| formula | system | theory | remark | log10 of the gas-surface reaction rate in s⁻¹ per free site at a reactant gas pressure of 1 Torr and 300 °C | log10 of the gas-surface reaction rate in s⁻¹ per free site at a reactant gas pressure of 1 Torr and 400 °C | log10 of the gas-surface reaction rate in s⁻¹ per free site at a reactant gas pressure of 1 Torr and 500 °C | log10[k(300 °C)/s⁻¹], starting from the adsorbed state | log10[k(400 °C)/s⁻¹], starting from the adsorbed state | log10[k(500 °C)/s⁻¹], starting from the adsorbed state |
|---|---|---|---|---|---|---|---|---|---|
| otherwise Cl-covered Ge(001)-2×1 | reaction H2O(g) → OH* + H* (dissociative adsorption) at the two atoms of one dimer (bare Ge and bare Ge), 2.56 nm² cell | transition-state theory on rev-vdW-DF2//r²SCAN+rVV10 | r2SCAN+rVV10 missed its lab check on barriers | 0.5 | 0.8 | 0.9 | 2.6 | 4.1 | 5.3 |